First-principles data

compound; space group; theory; result
C10H8CoN2O6V2; P-1; r2SCAN+rVV10; "C44 9.8 GPa; C55 31.4 GPa; C66 6.7 GPa; C14 0.7 GPa; C15 -16.1 GPa; C16 -6.2 GPa"
Sc3GaC; Pm-3m; r2SCAN meta-GGA; "3d orbital population per Sc atom (occupied states) 1.7; mean energy of the filled scandium 3d states measured from the Fermi level -1.89 eV; 4s orbital population per Ga atom (occupied states) 1.3; mean energy of the filled gallium 4s states measured from the Fermi level -6.01 eV; 4p orbital population per Ga atom (occupied states) 2.9; mean energy of the filled gallium 4p states measured from the Fermi level -1.35 eV"